DFT results

At the HSE06 ΔSCF on r2SCAN+rVV10 geometries level, a surface Si atom (bonded to 3 N, and to Cl of the adsorbate; 0.3 Å above the adsorbate-free surface's top heavy atom) beside intact adsorbed SiMe3Cl on beta-Si₃N₄ (101̄0) (clean surface) (adsorbed at an areal density of 0.76/nm²) (remark: its lab check passed, but had no case like this; at best metastable, as a reacted form is lower) shows a core-level Si 2p3/2 binding energy (from the vacuum level of the adsorbate-free surface, calibrated to one measured line) of 108.33 eV and a core-level Si 2p3/2 binding-energy shift (relative to the substrate's own line) of 0.90 eV. At the r2SCAN ΔSCF on r2SCAN+rVV10 geometries level, a surface Si atom (bonded to 2 Si and Ge, and to F of the adsorbate; 0.5 Å below the adsorbate-free surface's top heavy atom) beside reacted SF6 (split into F3S (on Ge), F (on Ge) and 2 × F (on Si)) on p(2×2) asymmetric-dimer phase of clean Si₀.₅Ge₀.₅(100) (adsorbed at an areal density of 0.82/nm²) (remark: its lab check passed, but had no case like this; one random arrangement of the alloy; other products may be lower) shows a core-level Si 2p3/2 binding energy (from the vacuum level of the adsorbate-free surface, calibrated to one measured line) of 105.26 eV, a core-level Si 2p3/2 binding-energy shift (relative to the substrate's own line) of 1.05 eV, an initial-state part of the Si 2p3/2 shift (relative to the substrate's own line) of 0.61 eV and a final-state (screening) part of the Si 2p3/2 shift (relative to the substrate's own line) of 0.44 eV. At the HSE06 ΔSCF on r2SCAN+rVV10 geometries level, a surface Si atom (bonded to 2 Si, and to O of the adsorbate; 0.3 Å above the adsorbate-free surface's top heavy atom) beside reacted MoO2Cl2 (split into ClMoO2 (on Si) and Cl (on Si)) on bare silicon (111) in the adatom and rest-atom (2×2) reconstruction (adsorbed at an areal density of 0.65/nm²) (remark: its lab check passed, but had no case like this; the real surface's full reconstruction is left out; other products may be lower; less sure, as electrons probably drifted into a level that the hole pulls down) shows a core-level Si 2p3/2 binding energy (from the vacuum level of the adsorbate-free surface, calibrated to one measured line) of 104.88 eV and a core-level Si 2p3/2 binding-energy shift (relative to the substrate's own line) of 0.78 eV. At the PBEsol ΔSCF on r2SCAN+rVV10 geometries level, a Si atom (bonded to H and 3 N) of intact adsorbed SiH(NMe2)3 on dried a-SiO₂ with strained, exposed Si atoms and 1.4 free OH groups per nm² (adsorbed at an areal density of 0.69/nm²) (remark: its lab check passed, but had no case like this; one small patch, and a learned potential made the glass; the surface is metastable, as it has a lower form; at best metastable, as a reacted form is lower) shows a core-level Si 2p3/2 binding energy (from the vacuum level of the adsorbate-free surface, calibrated to one measured line) of 107.37 eV and a core-level Si 2p3/2 binding-energy shift (relative to the substrate's own line) of -1.20 eV.